| crystal | symmetry | system | method | remark | b(⁹¹Zr) (axial hf coupling, A∥ = a + 2b) [MHz] |
|---|---|---|---|---|---|
| monoclinic zirconium(IV) oxide | P21/c, monoclinic | pair made of a F-for-O substitution and F in an interstitial position, charge -1, spin 1/2, on the O site with 3 Zr at a mean 2.09 Å, about C1 symmetry, nucleus: Zr with 6 O at 2.03 to 2.30 Å and 1 F at 2.34 Å, 3.42 Å from the atom with the most spin | PBEsol on HSE06 geometries | hardly checked against measurements for such a metal; the orbital term is left out, and may be large; the isotropic part lacks core polarization | -1.56 |